AlSb [F-43m], (110) antiphase boundary, p-type, carrier concentration 10×10²⁰ cm⁻³ by r²SCAN -> normal displacement across the fault (positive for expansion) 0.031 Å
AlHBr2 adsorbate on Al-terminated γ-TiAl (110) by r2SCAN+rVV10//rev-vdW-DF2 (remark: the same calculation in rev-vdW-DF2 missed its lab check; the slab's lower magnetic state isn't used) -> chemisorption or physisorption energy (negative if bound) -2.32 eV, formation energy relative to Al(s), HBr(g) and H2(g) -3.99 eV